Computed values

Al2As2GaSb (I-4m2, #119), +2.25% strain applied along the [100] axis
functional: SCAN
calculated Eg: 1.04 eV

Si5Sn (P3m1, #156), +3% isotropic strain within the (0001) plane
functional: MACE-MPA-0 (machine-learned potential)
elastic strain energy: 18.60 meV/atom
direction-averaged in-plane stress σip (positive for tension): 4.215 GPa

SeTeZr (C2/m, #12), +0.8% strain applied along the [100] axis
functional: DFT (LDA)
density of states within about 0.2 eV of the Fermi energy: 0.170 states/eV per atom

CuGaMg2Se4 (I-42m, #121), +0.8% strain applied along the [110] axis
functional: DFT (r2SCAN)
volume: 24.1 Å3/atom

Cd2MgS2Se4Zn3 (P1, #1)
functional: hybrid DFT (HSE06)
average distance from Mg to its 4 nearest neighbors: 2.529 angstrom

Cu2S2Se2SiZn (C2, #5)
functional: r²SCAN+SOC
calculated min. direct gap: 1.224 eV

Ag2RuSc2 (I4/mmm, #139)
functional: N12
volume: 17.4 Å3/atom

InN (P-6m2)
functional: DFT (LDA)
density of states within about 0.2 eV of the Fermi energy: 0.179 states/eV per atom
average vF: 3.938 10⁵ m/s

Pt3RhCu2Al6 (I4mm)
functional: DFT (PBEsol)
lowest optical phonon frequency at Γ (imaginary shown as negative): 47.41 cm⁻¹

CsRbLi2TiSe4 (P2)
functional: PET-OMAD-S+D3(BJ) (machine-learned potential)
enthalpy of formation: -1.27 eV per atom

Cd5SSe4 (I-4m2, #119)
functional: r²SCAN+D3(BJ)-ATM
CBM effective mass: 0.11 m_0

HfMoNiTi (P4mm, #99), in the HfTiMoPd lattice
functional: DFT (r2SCAN)
resistivity–mean free path product in the basal plane: 8.888 10⁻¹⁶ Ω m²
out-of-plane (c-axis) ρλ product: 16.57 10⁻¹⁶ Ω m²

CCuNO (Cmcm, #63)
functional: HSE06+D3(BJ)
bulk elastic modulus: 24 GPa

HfS3Se7Zr4 (P3m1, #156), +1% strain applied along the [11-20] axis
functional: r²SCAN+D3(BJ)
cell parameter a: 3.750 angstrom
unit cell dimension c: 30.34 angstrom
volumetric mass density: 5.328 g/cc
⟨dNN⟩: 2.632 angstrom
minimum first-shell distance around Hf: 2.663 angstrom
longest center-to-vertex distance in the Hf coordination polyhedron: 2.672 angstrom

AsCl4Rb (C2, #5)
functional: DFT (PBEsol)
highest zone-center phonon frequency of the computed cell: 372.3 cm⁻¹

Nb2TiMo2 (I4/mmm)
functional: hybrid DFT (HSE06)
density of states within about 0.2 eV of the Fermi energy: 1.050 states/eV per atom

HgS2Se2Zn3 (R3m, #160)
functional: SevenNet-0 (machine-learned potential)
shear modulus (VRH average): 20.58 GPa
polycrystalline Young's modulus (Hill): 55.04 GPa
stiffness matrix element C11: 88.11 GPa
stiffness matrix element C12: 41.92 GPa
stiffness matrix element C13: 36.50 GPa
stiffness matrix element C33: 101.6 GPa

Br2IRb (R-3m, #166)
functional: PBEsol+D4
stiffness matrix element C13: 6.51 GPa
stiffness matrix element C33: 25.72 GPa
stiffness matrix element C44: 6.67 GPa
VRH Poisson's ratio: 0.316
aggregate compressional wave velocity VP: 2.141 km/s
aggregate shear-wave velocity VS: 1.109 km/s

InGa3P4 (Pm)
functional: hybrid DFT (HSE06)
remark: without LO-TO splitting
top zone-centre optical mode: 387 cm⁻¹

LiPSn (P6_3mc, #186), in the LiZnP lattice
functional: DFT (r2SCAN)
density of states within about 0.2 eV of the Fermi energy: 0.277 states/eV per atom

ZnCuSb2 (Amm2)
functional: DFT (PBEsol)
resistivity ρ at 300 K: 14.5 μΩ-cm

AsBiO6RaSr (R3, #146)
functional: hybrid DFT (HSE06)
calculated min. direct gap: 3.812 eV

AlCu2Ni (P4/mmm, #123)
functional: hybrid DFT (HSE06)
volume: 11.9 Å3/atom

Ti3Te4S2 (P1)
functional: HSE06+D3(BJ)
calculated Eg: 0.00 eV